First-principles data

HSE06 run on polydymite (Ni3S4) finished: calculated band gap = 0.00 eV
r²SCAN run on V5NiIn2 [I4/mcm] finished: density = 7.18 g/cm³, energy above competing phases = 170 meV/atom, cohesive energy = 4.05 eV/atom, states at Fermi level = 0.62 per eV per atom
r²SCAN run on Ge3 Nb7 [Pnma, No. 62] finished: formation energy = -0.43 eV/atom
r²SCAN run on Al1 Ge2 Mn2 [C2/m, No. 12], no spin finished: density = 6.74 g/cm³, cohesive energy = 3.27 eV/atom, states at Fermi level = 0.62 per eV per atom
r²SCAN run on Fe1 Pd5 Si3 [Amm2, No. 38] finished: calculated band gap = 0.00 eV
derived from AFQMC on cohesion (with the RPA's size correction) run on keutschite (AgCu2AsS4) finished: correlation contribution to the cohesive energy = 2.01 eV per atom
r²SCAN run on In2 Na3 [I213, No. 199] finished: net magnetic moment = 0.00 μB/atom
r²SCAN+rVV10 run on Sb2 Se5 W1 [P1, No. 1] finished: density = 6.36 g/cm³, energy above competing phases = 41 meV/atom, cohesive energy = 3.81 eV/atom